1. C (Fd-3m), F on C's site, with the pure elements as reservoirs: rev-vdW-DF2 with HSE06 band edges (remark: not checked against measurements) formation energy ΔE$_f$ with the Fermi level at the center of the bandgap 7.15 eV, favored charge state for the Fermi level at the gap center 0.00 e
2. reaction Ru(C6H6)(tmm)* + O* → Ru(tmm)* + cyclo[CH(O)CHCHCHCHCH]* on Ru(0001), tmm: trimethylenemethane: harmonic transition-state theory on optB88-vdW//rev-vdW-DF2 (remark: the same calculation in rev-vdW-DF2 missed its lab check on barriers; only an estimate, as no saddle converged) 200 °C forward rate constant per site at unit coverages, log10(k/s⁻¹) -2.5, 300 °C forward rate constant per site at unit coverages, log10(k/s⁻¹) 0.0, 400 °C forward rate constant per site at unit coverages, log10(k/s⁻¹) 1.8, log10 of the reverse rate coefficient in s⁻¹ per surface site at 300 °C, for unit coverages of the reacting species -10.5
3. a free-standing (10-10) film of 12 cation layers cut from α (corundum, R-3c) Al2O3, indexed on a 4.8 × 4.8 × 13.0 Å cell, with 3 × (O replaced by 2 F) on each face per 62 Å² cell: r2SCAN+rVV10 (remark: not checked against measurements) ⟨q$_{Bader}$⟩ of cations in cation layer 1 (surface layer = 1, average of both faces) 2.52 e, ⟨q$_{Bader}$⟩ of cations in cation layer 2 (surface layer = 1, average of both faces) 2.52 e, ⟨q$_{Bader}$⟩ of cations in cation layer 3 (surface layer = 1, average of both faces) 2.52 e, ⟨q$_{Bader}$⟩ of cations in cation layer 4 (surface layer = 1, average of both faces) 2.52 e, ⟨q$_{Bader}$⟩ of cations in cation layer 5 (surface layer = 1, average of both faces) 2.52 e, ⟨q$_{Bader}$⟩ of cations in cation layer 6 (surface layer = 1, average of both faces) 2.52 e
4. Si_Ni substitutional defect 0.7 Å beneath the Ni-terminated (100) surface of δ-Ni$_2$Si, shortest axis b, longest axis c: r2SCAN+rVV10 on rescaled rev-vdW-DF2 geometries (remark: the same calculation in rev-vdW-DF2 missed its lab check on pure metals; the clean slab may be magnetic) substitution energy of Si for Ni relative to solid Si and ferromagnetic bulk Ni 0.23 eV
5. third saddle point along the reaction path for Ga–Sb bond rupture by HBr in water-solvated GaCl$_2$(H$_2$O)-SbH$_2$ (cluster model for GaSb), 3 further explicit waters, etchant at 1 mol/L, its parts already together, a path on which the metal first binds the new group; at this point: Ga-Sb breaks: B3LYP-D4/C-PCM Ga–Sb(leaving group) distance 2.963 Å, abs(ν$_{imag}$) 59 cm⁻¹
6. Be$_3$Nb (#166), DFT-r2SCAN optimised crystal structure: hybrid DFT (HSE06) Fermi velocity averaged over the Fermi surface 5.17 ×10⁵ m/s
7. gaseous Al(allyl)Me2⁺, doublet, cation of: (allyl)dimethylaluminium: ωB97X-D3(BJ) distance from the Al centre to the nearest ligand C atom 1.916 Å, longest centre–ligand distance r$_{max}$(Al–C) 2.556 Å, ∠C–Al–C 143 deg, smallest C-Al-allyl angle 106 degrees, largest C-Al-allyl angle 111 degrees
8. amorphous InGaZnO4 (cooled at 3 K/ps), In atom (bonded to 5 O; to 6 O without the defect; 2.35 Å from the defect) at an O vacancy (charge +2; the missing O was bonded to 3 In; nearest metals In at 2.2 Å, In at 2.3 Å, In at 2.4 Å, Zn at 2.8 Å and Ga at 3.4 Å): DFT (r2SCAN) (remark: such values missed their lab check, which had only other elements; a learned potential made the glass; includes a lasting rearrangement of the glass) C_Q (e²qQ/h) of ¹¹⁵In -158 MHz, quadrupolar asymmetry 0.57
9. c-elemental silicon, oxygen–selenium complex (O$_\text{i}$–Se$_\text{Si}$), overall spin moment 1 μB when the defect charge is +1, 0 μB when it is 0: HISS (remark: this method missed its lab check) E(+/0) - E$_{VBM}$ 1.28 eV, E$_{CBM}$ - E(+/0) 0.15 eV
10. quartz (silicon(IV) oxide) (#154), zirconium at the silicon position: hybrid DFT (HSE06) (remark: this charge state isn't settled) nearest-neighbour distance d$_{NN}$ of Zr (neighbour: O), charge +2 1.86 Å, displacement of Zr from the lattice site in charge state +2 1.62 Å, nearest-neighbour distance d$_{NN}$ of Zr (neighbour: O), charge 0 1.92 Å, displacement of Zr from the lattice site in charge state 0 0.19 Å, nearest-neighbour distance d$_{NN}$ of Zr (neighbour: O), charge -2 1.93 Å, displacement of Zr from the lattice site in charge state -2 0.55 Å
11. porous methylated silica glass (SiCOH) containing two CH3 groups per three Si (modeled by Si$_{27}$C$_{18}$O$_{45}$H$_{54}$), from 5 simulation cells, each containing 144 atoms: r2SCAN+rVV10 (remark: the glass is a bond-switching model) density 1.32 g/cm³
12. hafnon (hafnium(IV) silicate), vacancy on the oxygen sublattice, overall spin moment 0 μB when the defect charge is 0, 1 μB when it is -1: HISS (remark: one charge is never the lowest (negative U); the carrier changes its orbital on the way; such barriers missed their lab check, and real ones can be far lower) ΔE$_b$ for e⁻ capture (Marcus), initial charge state 0 0.02 eV
13. gaseous SnMe(OH)3, name: trihydroxo(methyl)tin: B2GP-PLYP-D3(BJ)//ωB97X-D3(BJ) (remark: not checked against measurements) vertical ionization energy 10.71 eV, adiabatic IP 9.94 eV, AEA 0.42 eV, VDE (anion) 1.98 eV
14. TiCl$_3$(ads) → TiCl$_2$(ads) + Cl(ads) on TiSi$_2$(111) (C54 phase, Si termination, Si precoverage 13.2 nm⁻²), supercell area of 1.36 nm²: RPBE//rev-vdW-DF2 (remark: the search may have missed a lower arrangement of the layer; the clean surface's value is doubtful) transition-state energy relative to that on the clean surface, both referenced to the gas phase 0.52 eV
15. one Mo atom on a substrate-free 1H-MoS$_2$ single layer with an isolated S vacancy in the upper atomic plane of S: r2SCAN+rVV10 (remark: not checked against measurements; from below, a trap on the path costs more to leave; assumes that the spin changes freely) penetration barrier from above, relative to the landing site 3.73 eV, through-layer migration barrier for an atom landing on the lower face, relative to its landing site 1.72 eV
16. amorphous Ga-Zn mixed oxide with a molar Ga-to-Zn ratio of 1:1, 36 Zn atoms, melt-quench model no. 1, without defects: r2SCAN with semicore states (remark: such values missed their lab check; a learned potential made the glass) overall mean magnitude of the ⁶⁷Zn NMR quadrupolar coupling C_Q 20.7 MHz, magnitude of the ⁶⁷Zn quadrupole coupling constant C_Q averaged over the 29 atoms with 4 O nearest neighbors 21.9 MHz, magnitude of the ⁶⁷Zn quadrupole coupling constant C_Q averaged over the 7 atoms with 5 O nearest neighbors 15.9 MHz
17. substrate-free film of 10 cation layers cut parallel to (0001) from a wurtzite-type AlN crystal (P63mc), nothing adsorbed on either face: r2SCAN+rVV10 (remark: not checked against measurements) interlayer spacing between cation layers 7 and 8 (numbered from the positively polarized surface) 2.465 Å, interlayer spacing between cation layers 8 and 9 (numbered from the positively polarized surface) 2.468 Å, interlayer spacing between cation layers 9 and 10 (numbered from the positively polarized surface) 2.461 Å
18. AlMe2Cl adsorbed on hydroxylated monoclinic HfO2(001), with 7.6 bridging OH per nm², 0.95 intact molecules per nm²: HSE06-D3//r2SCAN+rVV10 (remark: not checked against measurements) adsorption energy referenced to half a gas-phase [AlMe2Cl]2 molecule -1.69 eV
19. zinc-blende GeSi, sulfur at the germanium position, ordered structure, charge state +1, 1 unpaired electron, free-carrier scattering neglected, defect concentration 1 × 10²⁰ cm⁻³: r2SCAN + T-matrix and Boltzmann transport (remark: this method missed its lab check on dopants that give free carriers; leaves out scattering by the defect's spin or reorientation; rough, as its electronic state depends on the k-points; the real, disordered material conducts heat much less well; its structure depends on the supercell's size) 200 K lattice thermal conductivity 65.3 W/(m K), 400 K lattice thermal conductivity 39.6 W/(m K), 600 K lattice thermal conductivity 30.2 W/(m K)
20. β-Si$_3$N$_4$(0001) with 6.0 NH$_2$ and 6.0 NH per nm², in which Cl has replaced 0.7 NH$_2$ per nm², reaction NH2(surface) + HCl(g) → Cl(surface) + NH3(g), 1.50 nm² supercell: HSE06//r2SCAN+rVV10 (remark: not checked against measurements) cumulative average reaction energy up to this coverage, starting from zero -0.43 eV
21. intrinsic fault in the (111) stacking of a random fcc Ag$_{0.833}$Mg$_{0.167}$ alloy, neglecting segregation: DFT (r2SCAN) (remark: rough) normal displacement across the fault (positive for expansion) 0.03 Å
22. reaction of adsorbed MoF$_6$ with adsorbed H to give adsorbed MoF$_5$ and HF on the Si-terminated hexagonal MoSi$_2$(10$\bar{1}$1) surface: RPBE//rev-vdW-DF2 (remark: the surface itself rearranges; only an estimate, as no saddle converged) activation energy E$_a$ (reference: reactants adsorbed separately) 0.95 eV
23. the gas-phase ion-pair formation e⁻ + Zr(OH)2 → Zr(OH)⁺ + OH⁻ + e⁻: PBE0-D3(BJ)//ωB97X-D3(BJ) (remark: not checked against measurements; a ground state's spin is unsure) thermochemical threshold E$_{th}$(0 K) 9.91 eV
24. gaseous SiH3(vinyl): PBE0-D3(BJ) d(Si-H), centre to ligand 1.487 Å, d(Si-C), centre to ligand 1.859 Å, q$_{IAO}$ of the central Si 0.64 e, net atomic charge of the central silicon atom by Bader partitioning 2.73 e
25. hafnium(III) nitride (#225), silicon diffusing by the vacancy mechanism, occupying the N lattice site, associated with a missing N atom: DFT (r2SCAN) (remark: not checked against measurements) vacancy–solute binding energy, positive for attraction 0.21 eV
26. gas-phase reaction PH2(SiMe3) → PH2 + SiMe3: a collision-limit estimate on r2SCAN-D4//PBE0-D3(BJ) (remark: not checked against measurements) upper-limit estimate of log10(k$_∞$ / s⁻¹) at T = 200 °C -14.5, upper-limit estimate of log10(k$_∞$ / s⁻¹) at T = 300 °C -8.9, upper-limit estimate of log10(k$_∞$ / s⁻¹) at T = 400 °C -4.9
27. Al(N(CH3)2)F adsorbed on Al-terminated Al3Ta(110): optB88-vdW//rev-vdW-DF2 (remark: the same calculation in rev-vdW-DF2 missed its lab check) formation energy relative to Al(s), CH$_4$(g), NH$_3$(g), HF(g) and H$_2$(g) -1.49 eV
28. the gas-phase protolysis MoH2Cp2 + HCl → MoH2CpCl + CpH: transition-state theory with Eckart tunneling on r2SCAN-D4//ωB97X-D3(BJ) (remark: the same calculation in ωB97M-V missed its lab check on rates) log10 k at 100 °C (high-pressure limit, k in cm³ molecule⁻¹ s⁻¹) -27.1, log10 k at 200 °C (high-pressure limit, k in cm³ molecule⁻¹ s⁻¹) -24.1, log10 k at 300 °C (high-pressure limit, k in cm³ molecule⁻¹ s⁻¹) -22.2, log10 k at 400 °C (high-pressure limit, k in cm³ molecule⁻¹ s⁻¹) -20.8
29. NiAl (Pm-3m), free-standing 0.42 nm diameter [111] nanowire, 6 atoms per repeat, as Al3Ni3, 300 K, current along the wire: RPBE on rescaled r2SCAN geometries (remark: not checked against measurements) ballistic conductance G$_b$ 3.08 G₀, ballistic conductance per unit area 1.62 ×10¹⁵ S/m², ballistic conductance per unit area normalised by its bulk value 1.55, conductivity normalised by its bulk value at the same constant τ 1.58
30. aqueous oxidation of the Si-Si bond of SiH2(OH)-SiH2PH2 (a cluster model of phosphorus-doped silicon) by HO2⁻, stepwise oxidative pathway, 1 M etchant, 3 added explicit waters: ωB97M-V/SMD//B3LYP-D4 (remark: this method missed its lab check) ΔE$_{elec}$ of the reactant complex vs. separated reactants -67.4 kJ mol⁻¹, ΔE‡_el (separated reactants → TS1, Si-O bond formation) -45.1 kJ mol⁻¹, ΔE$_{elec}$ of the intermediate (adduct) vs. separated reactants -67.0 kJ mol⁻¹, electronic energy of the second transition state relative to the separated reactants (Si-O forms, Si-Si breaks, O-O breaks and H transfer) -49.8 kJ/mol, electronic energy of the product complex relative to the isolated reactants -612.8 kJ mol⁻¹
31. GaF3(01-12) at its fivefold site, reaction Ga* + 3 F* + 3 Hacac(g) → Ga vacancy + Ga(acac)3(g) + 3 HF(g) at a top Ga atom (originally bonded to 5 F), 2.01 nm² cell: HSE06-D3(BJ)//r2SCAN+rVV10 (remark: r2SCAN+rVV10 missed its lab check on which materials etch) overall reaction energy, normalised to the number of atoms removed 3.07 eV
32. an isolated pair of neutral Mn and As atoms, lowest electronic state found, the interaction energy over the bare nuclei's repulsion: scalar-relativistic r2SCAN (remark: not checked against measurements) interatomic screening function at 0.25 Å separation 0.183, interatomic screening function at 0.3 Å separation 0.143, interatomic screening function at 0.35 Å separation 0.115, interatomic screening function at 0.4 Å separation 0.0894, interatomic screening function at 0.45 Å separation 0.0696, interatomic screening function at 0.5 Å separation 0.0553